{"compound": "oxygen vacancy with incorporated hydrogen near the interface between amorphous SiO2 and the amorphous InGaZnO4 beneath it", "system": "z = 0.7 Å into amorphous InGaZnO4, with z = 0 at interface 2", "method": "DFT-r2SCAN", "remark": "one site in one model; not checked against measurements", "binding energy with respect to atomic H (positive = exothermic binding), q = +1 → +1 [eV]": 4.37}